Simulation summary

monoclinic ScYSe$_{2}$O$_{6}$F$_{2}$ [Pm, monoclinic] (-0.8% biaxial strain in the (010) plane) was studied in MACE-MPA-0 (machine-learned potential), where its energy relative to the unstrained cell equals 0.974 meV/atom and its mean in-plane stress, positive in tension equals -1.219 GPa.

Within PET-OMat-S (machine-learned potential), CrCu3 [Pm-3m] (on the lattice of CrIr3) is found to have a longitudinal speed of sound in a polycrystal of 4.003 km/s, a transverse speed of sound in a polycrystal of 2.003 km/s and an elastic Debye temperature of 278.2 K.

Co4ZnIn3 [P4/mmm] was studied in hybrid DFT (HSE06), where its formation energy equals 0.4 eV per atom.

Within hybrid DFT (HSE06), tetragonal Ru$_{8}$W [I4/mmm, tetragonal] is found to have a formation energy of 0.1 eV per atom.